r2SCAN+rVV10 gives the band of the symmetric N-C stretch of CH3 bonded to N (2 modes per cell) at the reacting site before the step O-H* + O-Hf(C5H5)(NMe2)2* → (O)2Hf(C5H5)(NMe2)* + HNMe2 (earlier: HfCp(NMe2)3 binds at O-H and loses NMe2 as HNMe2) on amorphous SiO₂ surface carrying 4.1 × 10¹⁴ OH/cm² (slab model with a cell area of 1.5 nm²) (remark: not checked against measurements; one small patch, and a learned potential made the glass) an IR intensity per cell with the field normal to the surface of 30 km/mol.

GGA-PBEsol gives the band of the O-H stretch of OH bonded to Ga and In (one mode per cell) at the reacting site before the step O-H* + WF6 → O-WF5* + HF on amorphous InGaZnO₄ surface carrying 6.9 × 10¹⁴ OH/cm² (slab model with a cell area of 1.2 nm²) (remark: not checked against measurements; one small patch, and a learned potential made the glass) an IR intensity per cell with the field normal to the surface of 12 km/mol.